harmonic transition-state theory on r2SCAN+rVV10//rev-vdW-DF2 run on elementary step CH2CH(CH2)O* + * → CH2CHCH2* + O* on Pt(111) (remark: the same calculation in rev-vdW-DF2 missed its lab check on barriers) finished: lg(k_fwd/s⁻¹) at 200 °C = 2.1, lg(k_fwd/s⁻¹) at 300 °C = 4.1, lg(k_fwd/s⁻¹) at 400 °C = 5.5, log10 of the reverse reaction rate per site in s⁻¹ at unit coverages and 300 °C = 0.0
harmonic transition-state theory on rev-vdW-DF2 run on reaction Ir(EtCp)(chd)* + O* → Ir(chd)* + cyclo[C(CH2CH3)(O)CHCHCHCH]* on Ir(111) precovered with 7.4 O per nm², 1.61 nm² cell, chd: 1,3-cyclohexadiene (remark: this method missed its lab check on clean surfaces' barriers; includes a transfer of charge that depends on the cell, and is probably overstated; an adsorbed state may be short-lived; the path may rise further; only an estimate, as no saddle converged; may be too fast, as any rise to the separated fragments isn't counted) finished: base-10 logarithm of the per-site forward rate constant in s⁻¹ at 200 °C and unit coverages = -3.7, base-10 logarithm of the per-site forward rate constant in s⁻¹ at 300 °C and unit coverages = -0.8, base-10 logarithm of the per-site forward rate constant in s⁻¹ at 400 °C and unit coverages = 1.3
harmonic transition-state theory on r2SCAN+rVV10//rev-vdW-DF2 run on the reaction SiH2Cl2* → SiHCl2* + H* on Si-terminated NiSi2(111) precovered with 5.2 CH2CHCH2 per nm², 1.15 nm² cell (remark: the same calculation in rev-vdW-DF2 missed its lab check on clean surfaces' barriers; the surface itself rearranges; the layer has a lower arrangement that the search missed; the barrier may be too high, as the path starts above the reactants' lowest state; the layer rearranges into a higher form than its reference, and a lower one may exist; the search may have missed a lower arrangement of the layer) finished: lg(k_fwd/s⁻¹) at 200 °C = -6.1, lg(k_fwd/s⁻¹) at 300 °C = -3.0, lg(k_fwd/s⁻¹) at 400 °C = -0.9, log10 of the reverse reaction rate per site in s⁻¹ at unit coverages and 300 °C = -4.4
harmonic transition-state theory on RPBE//rev-vdW-DF2 run on reaction CH3* → CH2* + H* on Si-terminated CoSi2(111) precovered with 5.4 CH3 per nm², 1.12 nm² cell (remark: the surface itself rearranges; the layer rearranges into a lower form than its reference; counts from the reactant's rearranged layer) finished: lg(k_fwd/s⁻¹) at 200 °C = 1.5, lg(k_fwd/s⁻¹) at 300 °C = 3.5, lg(k_fwd/s⁻¹) at 400 °C = 4.9
harmonic transition-state theory on r2SCAN+rVV10//rev-vdW-DF2 run on surface reaction CH3CH2OH_ads → CH3CHOH_ads + H_ads on Mo(110) with 4.5 × 10¹⁴ cm⁻² of preadsorbed N(CH3)2, 1.12 nm² cell (remark: the same calculation in rev-vdW-DF2 missed its lab check on clean surfaces' barriers; the layer rearranges into a higher form than its reference, and a lower one may exist) finished: lg(k_fwd/s⁻¹) at 200 °C = 5.3, lg(k_fwd/s⁻¹) at 300 °C = 6.3, lg(k_fwd/s⁻¹) at 400 °C = 7.1, log10 of the reverse reaction rate per site in s⁻¹ at unit coverages and 300 °C = 3.7, decadic logarithm of the reactive sticking coefficient at 300 °C in the absence of blocking by the layer = -6.6
harmonic transition-state theory on rev-vdW-DF2 run on reaction Ru(C6H6)(tmm)* → Ru(CH2C(CH)CH2)(C6H6)* + H* on Ru(0001) precovered with 7.5 CO per nm², 1.59 nm² cell, tmm: trimethylenemethane (remark: this method missed its lab check on clean surfaces' barriers; may be too fast, as any rise to the separated fragments isn't counted) finished: lg(k_fwd/s⁻¹) at 200 °C = 10.1, lg(k_fwd/s⁻¹) at 300 °C = 10.6, lg(k_fwd/s⁻¹) at 400 °C = 11.0
harmonic transition-state theory on rev-vdW-DF2 run on Al(CH3)F(a) → Al(CH3)(a) + F(a) on the Al-terminated (10-11) face of Ni2Al3 (remark: this method missed its lab check on barriers) finished: lg(k_fwd/s⁻¹) at 200 °C = 9.3, lg(k_fwd/s⁻¹) at 300 °C = 10.0, lg(k_fwd/s⁻¹) at 400 °C = 10.5, log10 of the reverse reaction rate per site in s⁻¹ at unit coverages and 300 °C = 7.2
harmonic transition-state theory on rev-vdW-DF2 run on the reaction Al(CH3)2Cl* → Al(CH3)2* + Cl* on Al/Cu-terminated η2-CuAl(001) (axes b < c < a) (remark: this method missed its lab check on barriers) finished: lg(k_fwd/s⁻¹) at 200 °C = 8.4, lg(k_fwd/s⁻¹) at 300 °C = 9.2, lg(k_fwd/s⁻¹) at 400 °C = 9.8, log10 of the reverse reaction rate per site in s⁻¹ at unit coverages and 300 °C = 10.1, log10 of the reaction probability per incident gas molecule at 300 °C = 0.0
harmonic transition-state theory on r2SCAN+rVV10//rev-vdW-DF2 run on reaction cyclo[C(CH3)(NCH3)N(CH3)Si]* → SiC(CH3)(NCH3)2* on Ni/Si-terminated NiSi(010) (axes b < a < c) (remark: the same calculation in rev-vdW-DF2 missed its lab check on barriers; a bond is so stretched that an adsorbate may be little more than its pieces; the barrier may be far too high, as the path may not begin at the reactant's lowest pose) finished: lg(k_fwd/s⁻¹) at 200 °C = 6.2, lg(k_fwd/s⁻¹) at 300 °C = 7.4, lg(k_fwd/s⁻¹) at 400 °C = 8.2
harmonic transition-state theory on RPBE//rev-vdW-DF2 run on reaction Mo(cyclo[CCHCHCHCH])(Cp)* → Mo(Cp)* + cyclo[CCHCHCHCH]* on Mo/Si-terminated tetragonal MoSi2(110) (remark: an adsorbate's ring lies on the surface, and has nearly left its metal; the saddle has no imaginary mode on a rigid slab) finished: lg(k_fwd/s⁻¹) at 200 °C = 4.8, lg(k_fwd/s⁻¹) at 300 °C = 6.2, lg(k_fwd/s⁻¹) at 400 °C = 7.2
harmonic transition-state theory on r2SCAN+rVV10//rev-vdW-DF2 run on CH3OH* dissociation to CH2OH* and H* on Rh(111) with 1.9 preadsorbed methylcyclopentadienyl groups per nm², 1.57 nm² cell (remark: the same calculation in rev-vdW-DF2 missed its lab check on clean surfaces' barriers; the slab's lower magnetic state isn't used) finished: lg(k_fwd/s⁻¹) at 200 °C = 7.0, lg(k_fwd/s⁻¹) at 300 °C = 7.8, lg(k_fwd/s⁻¹) at 400 °C = 8.3, log10 of the reverse reaction rate per site in s⁻¹ at unit coverages and 300 °C = 6.5
harmonic transition-state theory on RPBE//rev-vdW-DF2 run on Al(CH3)2Cl* dissociation to Al(CH3)2* and Cl* on the Al/Ir-terminated IrAl(110) surface with 15.6 preadsorbed Ir atoms per nm², 1.02 nm² cell (remark: a bond is so stretched that an adsorbate may be little more than its pieces; an adsorbed state may be short-lived; it may split as it lands; the barrier may be far too high, as the path may not begin at the reactant's lowest pose; may be too fast, as any rise to the separated fragments isn't counted) finished: lg(k_fwd/s⁻¹) at 200 °C = 9.8, lg(k_fwd/s⁻¹) at 300 °C = 10.3, lg(k_fwd/s⁻¹) at 400 °C = 10.7
harmonic transition-state theory on rev-vdW-DF2 run on SiH2Cl–H bond-breaking step SiH3Cl* → SiH2Cl* + H* on Si-terminated TaSi2(10-12) with 7.9 CH3O nm⁻² preadsorbed, 1.53 nm² cell (remark: this method missed its lab check on clean surfaces' barriers; the surface itself rearranges; an adsorbed state may be short-lived; it may split as it lands; the layer has a lower arrangement that the search missed; the saddle has no imaginary mode on a rigid slab; the search may have missed a lower arrangement of the layer; may include a further rebuilding of the surface; the saddle is mainly another motion than the bond's breaking) finished: lg(k_fwd/s⁻¹) at 200 °C = 9.5, lg(k_fwd/s⁻¹) at 300 °C = 10.0, lg(k_fwd/s⁻¹) at 400 °C = 10.4
harmonic transition-state theory on RPBE//rev-vdW-DF2 run on reaction Ti(N(CH3)2)2(NH)Cl* → Ti(N(CH3)2)2(HCl)N* on N/Ti-terminated TiN(100) (remark: probably too high; no saddle, and the path may rise further) finished: lg(k_fwd/s⁻¹) at 200 °C = -7.6, lg(k_fwd/s⁻¹) at 300 °C = -3.5, lg(k_fwd/s⁻¹) at 400 °C = -0.6
harmonic transition-state theory on optB88-vdW//rev-vdW-DF2 run on the reaction Al(CH3)2Cl* → Al(CH3)Cl* + CH3* on Al/Sc-terminated Al3Sc(111) precovered with 2.5 acac per nm², 2.03 nm² cell, acac: acetylacetonate (remark: the same calculation in rev-vdW-DF2 missed its lab check on clean surfaces' barriers; the barrier may be too high, as the path starts above the reactants' lowest state; may be too fast, as any rise to the separated fragments isn't counted) finished: lg(k_fwd/s⁻¹) at 200 °C = 0.1, lg(k_fwd/s⁻¹) at 300 °C = 2.3, lg(k_fwd/s⁻¹) at 400 °C = 3.8, decadic logarithm of the reactive sticking coefficient at 300 °C in the absence of blocking by the layer = -3.2
harmonic transition-state theory on optB88-vdW//rev-vdW-DF2 run on reaction AlH(CH3)2* → Al(CH3)2* + H* on Al-terminated γ-TiAl(110) precovered with 8.8 Cl per nm², 1.37 nm² cell (remark: the same calculation in rev-vdW-DF2 missed its lab check on clean surfaces' barriers; the surface itself rearranges; the layer rearranges into a lower form than its reference; it may split as it lands; the layer has a lower arrangement that the search missed; counts from the reactant's rearranged layer; the top may be too high, as its layer is in a higher form than the reactant's; the search may have missed a lower arrangement of the layer; may include a further rebuilding of the surface; the layer is metastable) finished: lg(k_fwd/s⁻¹) at 200 °C = 6.2, lg(k_fwd/s⁻¹) at 300 °C = 7.3, lg(k_fwd/s⁻¹) at 400 °C = 8.1
harmonic transition-state theory on r2SCAN+rVV10//rev-vdW-DF2 run on Al(CH3)2Cl* → Al(CH3)2* + Cl*, Al/Ni-terminated NiAl(110), 3.0 Me-amd nm⁻² precoverage, 1.64 nm² cell, Me-amd: N,N'-dimethylacetamidinate (remark: the same calculation in rev-vdW-DF2 missed its lab check on clean surfaces' barriers; may be too fast, as any rise to the separated fragments isn't counted) finished: lg(k_fwd/s⁻¹) at 200 °C = 2.0, lg(k_fwd/s⁻¹) at 300 °C = 3.4, lg(k_fwd/s⁻¹) at 400 °C = 4.4, decadic logarithm of the reactive sticking coefficient at 300 °C in the absence of blocking by the layer = -9.1
harmonic transition-state theory on r2SCAN+rVV10//rev-vdW-DF2 run on reaction Al(CH3CH(CH2)CH3)3Br* → Al(CH3CH(CH2)CH3)3* + Br* on Al-terminated D023-ZrAl3(110) (remark: the same calculation in rev-vdW-DF2 missed its lab check on barriers; no saddle was found on the path; a reactant or product has no intact minimum) finished: lg(k_fwd/s⁻¹) at 200 °C = 11.2, lg(k_fwd/s⁻¹) at 300 °C = 11.8, lg(k_fwd/s⁻¹) at 400 °C = 12.3
harmonic transition-state theory on RPBE//rev-vdW-DF2 run on the reaction TaH3(NH3)Cp2* → TaH3Cp2* + NH3* on N-terminated ε-TaN(10-11) (remark: an adsorbate's ring lies on the surface, and has nearly left its metal) finished: lg(k_fwd/s⁻¹) at 200 °C = 7.1, lg(k_fwd/s⁻¹) at 300 °C = 8.2, lg(k_fwd/s⁻¹) at 400 °C = 8.9, log10 of the reverse reaction rate per site in s⁻¹ at unit coverages and 300 °C = -8.5
harmonic transition-state theory on RPBE//rev-vdW-DF2 run on the reaction SiH3N(CH3)2* → N(CH3)2* + SiH3* on Si-terminated C54-TiSi2(111) precovered with 5.9 I per nm², 1.36 nm² cell (remark: an adsorbed state may be short-lived; the layer has a lower arrangement that the search missed; the surface itself rearranges; may be too fast, as any rise to the separated fragments isn't counted; the reactant is unbound in this method, so this means little) finished: lg(k_fwd/s⁻¹) at 200 °C = -6.3, lg(k_fwd/s⁻¹) at 300 °C = -3.5, lg(k_fwd/s⁻¹) at 400 °C = -1.6
harmonic transition-state theory on optB88-vdW//rev-vdW-DF2 run on Cl transfer to the surface (SiCl2* → SiCl* + Cl*) on the Si-terminated Mo3Si(110) slab with a preadsorbed N layer of 14.8 atoms nm⁻², 1.35 nm² cell (remark: the same calculation in rev-vdW-DF2 missed its lab check on clean surfaces' barriers; the surface itself rearranges; the layer has a lower arrangement that the search missed; may include a further rebuilding of the surface) finished: lg(k_fwd/s⁻¹) at 200 °C = 5.5, lg(k_fwd/s⁻¹) at 300 °C = 6.8, lg(k_fwd/s⁻¹) at 400 °C = 7.7
harmonic transition-state theory on r2SCAN+rVV10//rev-vdW-DF2 run on reaction RhCl(CO)2* + H* → Rh(CO)2* + HCl* on Si-terminated MnP-type RhSi(011) (axes b < a < c) precovered with 12.6 H per nm², 1.58 nm² cell (remark: the same calculation in rev-vdW-DF2 missed its lab check on clean surfaces' barriers; the layer rearranges into a higher form than its reference, and a lower one may exist; it may split as it lands; may be too fast, as any rise to the separated fragments isn't counted) finished: base-10 logarithm of the per-site forward rate constant in s⁻¹ at 200 °C and unit coverages = -2.0, base-10 logarithm of the per-site forward rate constant in s⁻¹ at 300 °C and unit coverages = 0.7, base-10 logarithm of the per-site forward rate constant in s⁻¹ at 400 °C and unit coverages = 2.6
harmonic transition-state theory on rev-vdW-DF2 run on the reaction WOF4* + Si* → WOF3* + SiF* on Si-terminated tetragonal WSi2(112) precovered with 14.5 Si per nm², 1.24 nm² cell (remark: this method missed its lab check on clean surfaces' barriers; an adsorbed state may be short-lived; the surface itself rearranges; the layer rearranges into a higher form than its reference, and a lower one may exist; the search may have missed a lower arrangement of the layer; may be too fast, as any rise to the separated fragments isn't counted) finished: base-10 logarithm of the per-site forward rate constant in s⁻¹ at 200 °C and unit coverages = 2.5, base-10 logarithm of the per-site forward rate constant in s⁻¹ at 300 °C and unit coverages = 4.3, base-10 logarithm of the per-site forward rate constant in s⁻¹ at 400 °C and unit coverages = 5.6
harmonic transition-state theory on rev-vdW-DF2 run on SiHCl3* → SiHCl2* + Cl*, Co/Si-terminated CoSi(100), 3.2 Me-amd nm⁻² precoverage, 1.56 nm² cell, Me-amd: N,N'-dimethylacetamidinate (remark: this method missed its lab check on clean surfaces' barriers; the layer has a lower arrangement that the search missed; the barrier may be too low, as DFT didn't follow the whole path) finished: lg(k_fwd/s⁻¹) at 200 °C = 7.6, lg(k_fwd/s⁻¹) at 300 °C = 8.6, lg(k_fwd/s⁻¹) at 400 °C = 9.3, decadic logarithm of the reactive sticking coefficient at 300 °C in the absence of blocking by the layer = -2.9
harmonic transition-state theory on optB88-vdW//rev-vdW-DF2 run on reaction RuF5* → RuF4* + F* on Ru/Si-terminated CsCl-type RuSi(110) precovered with 10.3 F per nm², 0.97 nm² cell (remark: the same calculation in rev-vdW-DF2 missed its lab check on clean surfaces' barriers; the surface itself rearranges; the layer rearranges into a lower form than its reference; an adsorbed state may be short-lived; the layer has a lower arrangement that the search missed; counts from the reactant's rearranged layer; the top may be too high, as its layer is in a higher form than the reactant's; the search may have missed a lower arrangement of the layer; may include a further rebuilding of the surface; the layer is metastable; no saddle was found on the path; may be too fast, as any rise to the separated fragments isn't counted) finished: lg(k_fwd/s⁻¹) at 200 °C = 9.0, lg(k_fwd/s⁻¹) at 300 °C = 9.9, lg(k_fwd/s⁻¹) at 400 °C = 10.5
harmonic transition-state theory on optB88-vdW//rev-vdW-DF2 run on HCO(a) → CH(a) + O(a) on RuAl(110)-Al/Ru (remark: the same calculation in rev-vdW-DF2 missed its lab check on barriers) finished: lg(k_fwd/s⁻¹) at 200 °C = 8.2, lg(k_fwd/s⁻¹) at 300 °C = 9.0, lg(k_fwd/s⁻¹) at 400 °C = 9.6, log10 of the reverse reaction rate per site in s⁻¹ at unit coverages and 300 °C = 0.9
harmonic transition-state theory on rev-vdW-DF2 run on reaction Si(CH3)3(OCH(CH2N(CH3)2)(CH3))* → dmap* + Si(CH3)3* on Cu(111), dmap: 1-dimethylamino-2-propoxide (remark: this method missed its lab check on barriers) finished: lg(k_fwd/s⁻¹) at 200 °C = -5.5, lg(k_fwd/s⁻¹) at 300 °C = -2.6, lg(k_fwd/s⁻¹) at 400 °C = -0.5, log10 of the reverse reaction rate per site in s⁻¹ at unit coverages and 300 °C = 0.4, log10 of the reaction probability per incident gas molecule at 300 °C = -13.4
harmonic transition-state theory on RPBE//rev-vdW-DF2 run on TiI3–I bond-breaking step TiI4* → TiI3* + I* on Al-terminated Al3Ti(110) with 3.6 CH3CH(CH2)CH3 nm⁻² preadsorbed, 1.4 nm² cell (remark: it may split as it lands; may be too fast, as any rise to the separated fragments isn't counted; the reactant is unbound in this method, so this means little) finished: lg(k_fwd/s⁻¹) at 200 °C = 0.0, lg(k_fwd/s⁻¹) at 300 °C = 2.2, lg(k_fwd/s⁻¹) at 400 °C = 3.7
harmonic transition-state theory on rev-vdW-DF2 run on reaction Al(CH3CH(CH2)CH3)(acac)* → Al(CH3CH(CH2)CH3)* + acac* on Al/Cu-terminated θ-CuAl2(101), acac: acetylacetonate (remark: this method missed its lab check on barriers) finished: lg(k_fwd/s⁻¹) at 200 °C = 0.3, lg(k_fwd/s⁻¹) at 300 °C = 2.9, lg(k_fwd/s⁻¹) at 400 °C = 4.7, log10 of the reverse reaction rate per site in s⁻¹ at unit coverages and 300 °C = 7.4
harmonic transition-state theory on RPBE//rev-vdW-DF2 run on elementary step SiHBr3* → SiBr3* + H* on the Si-terminated (210) surface of HfSi (cell with b < c < a) (remark: it probably has a faster way to split) finished: lg(k_fwd/s⁻¹) at 200 °C = 12.4, lg(k_fwd/s⁻¹) at 300 °C = 12.4, lg(k_fwd/s⁻¹) at 400 °C = 12.4, log10 of the reverse reaction rate per site in s⁻¹ at unit coverages and 300 °C = 8.6, log10 of the reaction probability per incident gas molecule at 300 °C = 0.0
harmonic transition-state theory on r2SCAN+rVV10//rev-vdW-DF2 run on elementary step Hf(NH)F4* → HfF4* + NH* on HfN(100) with mixed Hf/N termination (remark: the same calculation in rev-vdW-DF2 missed its lab check on barriers) finished: lg(k_fwd/s⁻¹) at 200 °C = -13.6, lg(k_fwd/s⁻¹) at 300 °C = -9.0, lg(k_fwd/s⁻¹) at 400 °C = -5.8, log10 of the reverse reaction rate per site in s⁻¹ at unit coverages and 300 °C = 8.2